Task: estimate the r²SCAN result for Al4N3Sb in Pmm2, #25.
Answer: E_form -0.89 eV atom⁻¹

Q: What does HSE give for AgMg2GaS4 in I-42m (on the lattice of AgCd2GaS4)?
A: The calculated minimum direct energy gap is 3.133 eV.

Task: estimate the PET-OMat-S+D3(BJ) (machine-learned potential) result for Al3PAsSb in Cm (+2.25% shear strain between [010] and [001]).
Answer: frequency of the lowest Γ-point optical mode (negative values denote imaginary frequencies) 39.16 1/cm

Q: What does GGA-PBEsol give for ordered ZnSnS1.5Se0.5 in R3m, #160?
A: The E_form is -0.46 eV atom⁻¹.